Calculated properties

* ZrOsAs [P31m], P substituting for As (next to 6 Os and 3 Zr), 1 in 9: HSE03 (remark: doubtful: the cell's symmetry or starting geometry may have kept it from a lower structure) density of states within about 0.4 eV of the Fermi energy 0.416 states/eV per atom
* Sc₅AuAl₄ [P4/mmm, tetragonal]: DFT (r2SCAN) volume 19.3 Å^3/atom
* CaCuAs(112̄0) [P6̄m2, hexagonal], 6.1 Å thick film: r2SCAN+rVV10 (remark: doubtful: it includes the strain energy of another functional's geometry) surface energy 1.26 J m-2
* V₇Ge [Pm3̄, cubic], substitutional aluminum on the germanium site (Al_Ge), substituted fraction x = 1/4: DFT-PBEsol density of states within about 0.4 eV of the Fermi energy 1.069 states/eV per atom
* TaSn₃S₂Se₆ [P3m1, trigonal], neutral sulfur on the selenium site (SSe) (site 5 of 6), cell size N_atoms = 36: optB86b-vdW density of states within about 0.4 eV of the Fermi energy 0.224 states/eV per atom
* La₂PtAl₃ [R3̄m, rhombohedral], neutral nitrogen at an interstitial site (Nᵢ), cell size N_atoms = 24: rMS-RPBEl density of states within about 0.4 eV of the Fermi energy 0.533 states/eV per atom
* Hf₂SiAsTe₂ [P4̄m2, tetragonal], two-dimensional (2D) nanosheet, 1-layer-thick film: MVS density of states within about 0.2 eV of the Fermi energy 0.197 states/eV per atom
* Rh₃Al [P4/mbm, tetragonal], neutral aluminum on the rhodium site (AlRh) (12-fold site), 32-atom cell, Al-rich growth conditions: DFT (r2SCAN) formation energy -1.57 eV
* Sr₆RhPt [P3̄1c, trigonal], neutral platinum self-interstitial (Ptᵢ), cell size N_atoms = 32: rev-vdW-DF2 density of states within about 0.4 eV of the Fermi energy 0.592 states/eV per atom
* Sc₂ZrGa₂ [P4/mbm, tetragonal]: DFT-PBEsol (remark: without LO-TO splitting) highest optical phonon frequency at Γ 286 1/cm
* C54-titanium disilicide, substitutional cadmium on the titanium site (CdTi), substituted fraction x = 1/12: hybrid DFT (HSE06) density of states within about 0.4 eV of the Fermi energy 0.277 states/eV per atom
* Ba₂Ti₂O₅ [P4/mmm, tetragonal]: DFT (r2SCAN) volume 14.3 Å^3/atom
* HfTi₃O₈ [Immm, orthorhombic], neutral vacant oxygen site (VO) (site 2 of 3), cell size N_atoms = 36: DFT (r2SCAN) mean radial displacement of the defect's first coordination shell (positive outward) 0.328 angstrom, largest atomic shift in the host crystal 0.390 angstrom
* SrFe₂OSe₂ [Pmmn, orthorhombic], substitutional phosphorus on the selenium site (PSe), substituted fraction x = 1/8: hybrid DFT (HSE06) (remark: not the ground state) total spin moment per cell 33 μB, maximum local spin moment 3.466 μB
* MgScNiCu [F4̄3m, cubic], substitutional hafnium on the scandium site (HfSc), substituted fraction x = 1/8: DFT-PBEsol substitutional energy 0.05 eV
* orthorhombic digallium triselenide [Imm2, orthorhombic], substitutional cadmium on the gallium site (CdGa), substituted fraction x = 1/18: DFT-PBEsol substitutional energy 0.58 eV